Task: estimate the GGA-PBEsol result for a (100) slab of GaAlN₂ (space group Pmn2₁) (thickness t = 7.9 Å).
Answer: surface energy 2.15 J/m²

Task: estimate the GGA-PBEsol result for a (110) slab of HfTiN₂ (space group P4/mmm) (thickness t = 6.6 Å).
Answer: surface energy 1.56 J/m²

Task: estimate the rSCAN result for a (010) slab of W₂GeSi₃ (space group Amm2) (thickness t = 4.6 Å) (remark: doubtful: it includes the strain energy of another functional's geometry).
Answer: surface energy 2.15 J/m²

Q: What does GGA-PBE give for a (112̄0) slab of In₂GaP₂Sb (space group P3m1) (thickness t = 8.5 Å)?
A: The surface energy is 0.33 J/m².